DFT results

According to r²SCAN+rVV10, the reaction B(C2H5)3(g) + NH2* → NH(B(C2H5)2)* + C2H6(g) (exchange with a surface group; the two bonds swap partners) at a surface Al atom on AlN(0001) otherwise covered with H (H on three top atoms in four, a neighbouring Al bears H, 1.00 nm² cell) (remark: the surface rearranged as it relaxed) has a post-reaction bond distance R(B-N) of the newly formed bond of 1.40 angstrom. At the r²SCAN+rVV10 level, the reaction O-BMe2* + NH3 → O-BMe(NH2)* + CH4 (co-reactant's ligand exchange; following O-H* + BMe3 → O-BMe2* + CH4; the grafted B is bonded to one O of the surface) on (101) face of α-cristobalite (SiO2) bearing 4.9 single silanols (≡Si–OH) per square nanometre (1.63 nm² cell) shows a post-reaction bond distance R(B-N) of the newly formed bond of 1.42 angstrom and a post-reaction bond distance R(H-O) of the newly formed bond of 0.98 angstrom.